According to HSE, O hopping along O-Si⁴⁺-CH2(for O) in amorphous SiO2, model A (around 79: Si-O-Si 137° and 138°) has a reaction energy of the hop of -3.75 eV and an energy barrier for the hop of 1.81 eV. According to r2SCAN (VASP, on a learned potential's structure), P diffusion via the O–Si⁴⁺–(NH)_O path at the Si(111)/SiO₂ interface (model A, site 37, ∠Si–O–Si = 159°, 132°) has a reaction energy of the hop of 0.667 eV and an energy barrier for the hop of 3.73 eV. At the PET-MAD (a learned potential) level, O hopping along Si²⁺-O-Si³⁺ at a Si(111)/SiO2 interface, model A (across 12: Si-O-Si 135°) shows a reaction energy of the hop of -0.000122 eV and an energy barrier for the hop of 1.02 eV. At the HSE06 (CP2K, on a learned potential's structure) level, arsenic moving along the Si(0)–Si(II)–O route at the model A (110) Si–SiO₂ interface (entry 40, 2.33 Å Si–Si bond, 145° Si–O–Si angle, total charge +1) shows a reaction energy of the hop of 1.75 eV and an energy barrier for the hop of 2.46 eV. According to PET-MAD (a learned potential), an atom of sulfur jumping across site 25 along the 153° Si(III)–O–Si(IV) linkage at the interface of silicon (001) with SiO₂ (model B, applied strain +7.5%) has a reaction energy of the hop of 0.369 eV and an energy barrier for the hop of 0.63 eV. According to PET-MAD (a learned potential), B migration along the Si⁰-Si²⁺-O path at the Si(001)/SiO₂ interface under +6.0% strain (model B, entry 55, Si-Si bond length 2.36 Å, Si-O-Si bond angle 153°) has a reaction energy of the hop of -0.413 eV and an energy barrier for the hop of 0.0781 eV. According to HSE, Si migration along N–O–Si⁴⁺ at the Si(110)/SiO₂ interface under -0.1% strain (N substituting for Si³⁺, model A, crossing 1, ∠Si–O–Si = 125°) has a reaction energy of the hop of 4.14 eV and an energy barrier for the hop of 4.14 eV. At the HSE06 (CP2K, on a learned potential's structure) level, the hop of phosphorus along Si(III)-O-Si(IV) at the interface between silicon (110) and SiO₂ (structural model C, across site 5 with a bond angle of 132° at O) shows a reaction energy of the hop of 0.203 eV and an energy barrier for the hop of 1.70 eV. According to r2SCAN (CP2K, relaxed, mesh: 1), Al hopping along Si⁰-Si²⁺-O at a rough Si(001)/SiO2 interface (entry 8: Si-Si 2.30 Å, Si-O-Si 132°) with charge +2 has a reaction energy of the hop of -0.446 eV and an energy barrier for the hop of 1.08 eV. At the PET-MAD (a learned potential) level, S hopping along Si⁰-Si³⁺-SiH2(for O) at a Si(111)/SiO2 interface, model E (entry 33: Si-Si 2.43 Å, Si-O-Si 131°) shows a reaction energy of the hop of 0.719 eV and an energy barrier for the hop of 3.73 eV. At the PET-MAD (a learned potential) level, the Se hop in SiO₂ (amorphous, model B, path Si(4+)-N-Si(4+), O replaced by N in the bridge, across #2, Si-O-Si 117 deg) shows a reaction energy of the hop of -0.0357 eV and an energy barrier for the hop of 0.174 eV. At the PET-MAD (a learned potential) level, Tl migration along O-Si⁴⁺-O at the Si(001)/SiO₂ interface under +5.9% strain (model A, around site 30, Si-O-Si angles 161° and 154°) shows a reaction energy of the hop of -4.09 eV and an energy barrier for the hop of 0.221 eV. According to PET-MAD (a learned potential), C hopping along O-Si⁴⁺-O at a Si(110)/SiO2 interface, model A (around 8: Si-O-Si 129° and 153°) at +5.2% strain has a reaction energy of the hop of -0.710 eV and an energy barrier for the hop of 1.63 eV. According to PET-MAD (a learned potential), H hopping along Si⁰-Si³⁺-CH2(for O) at a Si(110)/SiO2 interface, model H (entry 24: Si-Si 2.31 Å, Si-O-Si 133°) at +3.0% strain has a reaction energy of the hop of 0.0582 eV and an energy barrier for the hop of 1.34 eV. According to r2SCAN (VASP, relaxed, arrangements: 3, test path: True), Se migration along O-Si⁴⁺-O in amorphous SiO₂ under -2.1% strain (model B, around site 47, Si-O-Si angles 129° and 137°) has a reaction energy of the hop of 1.20 eV and an energy barrier for the hop of 1.49 eV. At the PET-MAD (a learned potential) level, the carbon jump from one O-site NH to another via Si⁴⁺-site Ge, around site 4 (Si-O-Si bond angles 126° and 162°) in model A of the Si(001)/SiO₂ interface strained by -6.0% shows a reaction energy of the hop of 0.805 eV and an energy barrier for the hop of 2.52 eV.